{"formula": "monoclinic ZrO2", "sg": "P21/c", "case": "Ta(Zr)-H(i) associate, charge +1, spin 1/2, about C1 symmetry, nucleus: Zr with 7 O at 2.05 to 2.25 Å, 3.4 Å from the atom with the most spin", "xc": "DD-PBE0 on HSE06 geometries", "remark": "hardly checked against measurements for such a metal; this charge is never the stable one; the isotropic part is numerically unsure by about 3 MHz; the isotropic part lacks core polarization", "isotropic component of the ⁹¹Zr hyperfine tensor [MHz]": -12.3}